DFT results

Crystal	Space group	Case	Method	Remark	Result	expt.
Sn3Ge9Si2	P1	neutral Si-on-Sn antisite (site 1 of 3), 28-atom cell	HSEsol	-	computed maximum bandgap in the neighbourhood of the Fermi energy 0.335 eV; computed occupied-unoccupied gap 0.335 eV	-
Pt3Se4Te2	-	bismuth incorporated on the platinum sublattice (next to 3 Se and 3 Te) in a sheet, 1 out of 9	r2SCAN	-	computed maximum bandgap in the neighbourhood of the Fermi energy 0.615 eV; computed occupied-unoccupied gap 0.226 eV	-
SnGe2Te3	P3m1, No. 156	-	HSE06	-	computed maximum bandgap in the neighbourhood of the Fermi energy 0.641 eV; computed occupied-unoccupied gap 0.641 eV	-
AlF3	Pm-3m, No. 221	neutral interstitial helium, periodic cell with 64 atoms	HSE06	-	computed maximum bandgap in the neighbourhood of the Fermi energy 10.19 eV; computed occupied-unoccupied gap 10.19 eV	undoped AlF3 (R-3c): band gap 11.0 eV (approximate value)
Ca2MnI6	-	S substituting for I in a sheet, 1 in 24	PBEsol	-	computed maximum bandgap in the neighbourhood of the Fermi energy 0.893 eV; computed occupied-unoccupied gap 0.632 eV	-
4H-ZnS	-	beryllium incorporated on the zinc sublattice (site 1 of 2), 1 out of 16	AK13	-	computed maximum bandgap in the neighbourhood of the Fermi energy 3.798 eV; computed occupied-unoccupied gap 3.798 eV	undoped ZnS (4H, P63mc): band gap 3.85 eV
UCs2O4	I4/mmm, No. 139	vanadium incorporated on the uranium sublattice, 1 out of 5	PBEsol	-	computed maximum bandgap in the neighbourhood of the Fermi energy 1.749 eV; computed occupied-unoccupied gap 0.000 eV	-
CdMgSi2P4	I-4, No. 82	-	HSE12s	-	computed maximum bandgap in the neighbourhood of the Fermi energy 2.067 eV; computed occupied-unoccupied gap 2.067 eV	-
15R-SiC	R3m, No. 160	ruthenium incorporated on the silicon sublattice (site 2 of 5), 1 out of 20	DD-PBE0	-	computed maximum bandgap in the neighbourhood of the Fermi energy 1.531 eV; computed occupied-unoccupied gap 1.531 eV	undoped SiC (15R, R3m): band gap 3.02 eV (0 K, indirect)
ZnHg3CdTe5	R3m, No. 160	antimony incorporated on the tellurium sublattice (site 4 of 5), 1 out of 20	HSE06	-	computed maximum bandgap in the neighbourhood of the Fermi energy 0.421 eV; computed occupied-unoccupied gap 0.000 eV	-
In2PbBr6	R3	neutral In vacancy (site 1 of 2), 36-atom cell	HSE06	-	computed maximum bandgap in the neighbourhood of the Fermi energy 0.991 eV; computed occupied-unoccupied gap 0.000 eV	-
LuLaCs2S4	P-3m1, No. 164	-	HSE06	-	computed maximum bandgap in the neighbourhood of the Fermi energy 3.141 eV; computed occupied-unoccupied gap 3.141 eV	-
AlCsCl4	Pnma, No. 62	-	GW (G0W0@r2SCAN)	-	computed maximum bandgap in the neighbourhood of the Fermi energy 8.599 eV; computed occupied-unoccupied gap 8.599 eV	-
Al4GaScN6	P3m1, No. 156	-	HSE06	-	computed maximum bandgap in the neighbourhood of the Fermi energy 3.962 eV; computed occupied-unoccupied gap 3.962 eV	-
Sc2IrBiO8	Cmmm	neutral F interstitial, 24-atom cell	HSE06	not the ground state	computed maximum bandgap in the neighbourhood of the Fermi energy 0.421 eV; computed occupied-unoccupied gap 0.000 eV; net spin magnetic moment per cell 3 Bohr magnetons; largest local spin magnetic moment μ_spin 0.928 Bohr magnetons	-
orthorhombic SnSrO3	Pnma, No. 62	-	CAM-B3LYP	-	computed maximum bandgap in the neighbourhood of the Fermi energy 6.636 eV; computed occupied-unoccupied gap 6.636 eV	band gap 4.27 eV (orthorhombic perovskite, indirect)